Computed values

rev-vdW-DF2//r2SCAN+rVV10 gives the etch step *OH + *OH → *O + H2O(g) (H2O forming from OH and a neighbouring OH; once the site has reacted with 2 HBr) on bare α-Al2O3(1-102) (1.22 nm² cell) (remark: not checked against measurements; a higher saddle may lie on the way; includes a rearrangement after desorption; the initial surface may have a lower form) an overall energy barrier (largest increase from any state to a subsequent one, including desorption) of 2.78 eV.
TASK predicts that carbon substituting for oxygen together with added hydrogen near the amorphous HfO₂/amorphous In₃GaZn₂O₈ interface (0.5 Å into the amorphous In3GaZn2O8 from interface 1) (remark: one site in one model; the glass itself may hold the carrier; the passivant doesn't stay bonded at the defect; the defect moves or rebonds away from this site; includes a wider rearrangement of the stack; the same calculation in HSE06 missed its lab check) has a +7/+3 CTL referenced to the VBM of amorphous In₃GaZn₂O₈ of 1.68 eV.
harmonic transition-state theory on r2SCAN+rVV10//rev-vdW-DF2 predicts that Ta(CH₃)₂(NH)Cl₂(ads) → Ta(CH₃)₂NCl₂(ads) + H(ads) on ε-TaN(101̄1) (N termination) (remark: the same calculation in rev-vdW-DF2 missed its lab check on barriers; the barrier may be far too high, as the path may not begin at the reactant's lowest pose) has a log10(k_f/s⁻¹) at 200 °C of 5.3, a log10(k_f/s⁻¹) at 300 °C of 6.9 and a log10(k_f/s⁻¹) at 400 °C of 8.0.
B3LYP-D4/C-PCM predicts that the first transition state in the aqueous cleavage of the Si-O bond of SiH3-OH by water (helped by H3PO4) (3 further explicit waters, etchant at 1 mol/L, associative path; at this point: Si-O forms and H transfer) has an internuclear distance of the scissile Si–O bond to the leaving group of 1.765 Å, an abs(ν_imag) of 666 1/cm, a Si···O distance for the bond being formed of 2.257 Å and an angle between the incoming and leaving groups at the reaction center of 178 °.
r2SCAN+rVV10 gives the band of the Si-O stretch of OH bonded to Si (mixed with the bend of OH bonded to Si; motion of the slab's own bonds; 6 modes per cell) at the reacting site before the step O-H* + HfCp2Me2 → O-Hf(C5H5)2Me* + CH4 on hydroxylated α-cristobalite SiO₂(101) (single silanols, 4.9 OH/nm²) (1.6 nm² cell) (remark: not checked against measurements) an IR intensity per cell with the field normal to the surface of 470 km/mol.
r2SCAN+rVV10 gives Au_6 cluster supported on a MoSe₂ monolayer (lowest form found, unreacted with the surface) (remark: this method missed its lab check; the program warned about an electronic state; the flat form isn't level) an adatom detachment energy (one atom, final state an isolated adatom) of 2.29 eV.
ωB97M-V//ωB97X-D3(BJ) predicts that the gas-phase dissociative electron attachment e⁻ + MnCp(CO)2(PF3) → MnCp(CO)2 + PF3⁻ (remark: not checked against measurements; the double hybrid and the other functionals disagree; a ground state's spin is unsure) has a thermodynamic threshold energy at 0 K of 2.19 eV.
r²SCAN gives an O atom (of a hydroxyl; neighbours In at 2.18 Å (which has 6 O), In at 2.19 Å (5 O), In at 2.32 Å (6 O); H at 0.983 Å; 0.98 Å from the defect) at interstitial H (charge +1; as a hydroxyl; nearest metals Zn at 2.3 Å, In at 2.4 Å, In at 2.4 Å, In at 2.6 Å and In at 3.7 Å) in amorphous In-Zn oxide (In:Zn = 5:1) (remark: not checked against measurements; a learned potential made the glass; without the cell's charged background, about 0.2 eV higher per unit of positive charge; with the core hole its sign may differ) a ΔE_B(O 1s, initial state) with respect to the pristine-film O average of 0.82 eV and an initial-state O 1s core-level binding energy shift relative to the same atom in the defect-free structure of 1.56 eV.
r2SCAN molecular dynamics predicts that the recoil ejection of O from the surface of chlorinated monoclinic HfO₂(1̄11) (2.3 terminal Cl nm⁻², 6.9 bridging Cl nm⁻²) (kick along the outward normal to the O atom, which has 4 O-Hf bonds to the surface and lies 3.14 Å below the highest atom, 1.31 nm² cell at 0 K, one trajectory after a recoil of 13.65 eV) has a m(O) within the atomic spheres at t = 96.44 fs of 1.54 μB.
r2SCAN+rVV10 gives Mn_3 on H-terminated Si(100)-(2×1), one H per dimer atom (lowest form found, including any reaction with the surface) (remark: it reacts with the surface, and a lower structure may well be missing) a d_min(Mn-Mn) in the cluster of 2.62 Å, a min. distance to a surface hydrogen atom of 1.74 Å, a Bader charge transfer from the cluster to the support (positive when the cluster loses electrons) of 2.19 e, a total Hirshfeld spin moment of the cluster of 10.7 μB and a cluster–support adhesion energy, E_adh (gas-phase cluster fixed in the adsorbed geometry as reference, positive for binding) of 4.82 eV.
LAK on r2SCAN geometries predicts that a Ga atom (bonded to 4 O at 1.81 to 1.88 Å) in amorphous In-Ga mixed oxide with a molar In-to-Ga ratio of 1:5 (defect-free, quenched sample 3) (remark: such values missed their lab check; a learned potential made the glass; the sign means little, as η is near 1) has a ⁷¹Ga quadrupole coupling constant (C_Q) of -15.6 MHz.
r2SCAN molecular dynamics predicts that the recoil ejection of NH from the surface of AlN (101̄0) bearing one OH on every topmost Al atom and one H on every topmost N atom (kick along the outward normal to the group NH as a whole, which has 3 N-Al bonds to the surface and whose N lies 2.25 Å below the highest atom, 0.93 nm² cell at 0 K, one trajectory after a recoil of 10.84 eV) has an atomic-sphere magnetic moment of the NH group at t = 95.75 fs of 1.24 μB, an atomic-sphere magnetic moment of the NH group at t = 124.25 fs of 1.26 μB and an atomic-sphere magnetic moment of the NH group at t = 145.25 fs of 1.26 μB.
one-shot HSE06 on r2SCAN+rVV10 orbitals and geometries gives a free-standing (100) slab of polar orthorhombic (Pca21) ZrO₂ with 4 cation layers (polar axis c, with 2 × (O replaced by 2 F) on each face per 26 Å² cell) (remark: not checked against measurements; the bare film is only metastable) a substitution energy per O replaced with 2 F, relative to the clean slab, with HF as reactant and H₂O as by-product (negative if exothermic) of -2.292 eV and an IP − IP_bare (each from the bulk valence band edge and averaged over both faces) of 1.50 eV.
DD-PBE0 on HSE06 geometries gives Ga on In's site next to interstitial F in bixbyite In2O3 (Ia-3) (charge 0, spin 1/2, on the In site with 6 O at a mean 2.18 Å, about C1 symmetry, nucleus: In with 6 O at 2.12 to 2.32 Å, 2.32 Å from the atom with the most spin) (remark: the isotropic part lacks core polarization) an isotropic part of the ¹¹⁵In hyperfine interaction of -49.5 MHz and an anisotropic ¹¹⁵In hyperfine interaction constant b (A∥ = a + 2b) of -1.92 MHz.
ωB97M-V/SMD//B3LYP-D4 gives the aqueous cleavage of the Ge-Ge bond of Ge(OH)2-Ge on an edge of a ten-atom cage cut from germanium and capped with H, as on a (100) face (a cluster model of germanium) by water (3 further explicit waters, in pure water, an alternative to the lowest path found, direct path with no adduct) (remark: this method missed its lab check; ωB97M-V's barriers for Ge and SiGe are far above those from measured etch rates) a ΔG‡(25 °C, largest rise from reactants or any earlier minimum) of 133.1 kJ mol⁻¹.
HSE06 gives an O vacancy near the interface of Hf₀.₅Zr₀.₅O₂ on SiO₂ on Si(001) (1.1 Å into the amorphous Hf0.5Zr0.5O2 from interface 2, the first interface of SiO2 with Hf0.5Zr0.5O2, at a site bonded to 1 Hf + 2 Zr, Fermi level at the VBM of Si, against O2 molecules) (remark: one site in one model; not checked against measurements) an E^f (q = +1) of 5.62 eV and an E^f (q = 0) of 6.56 eV.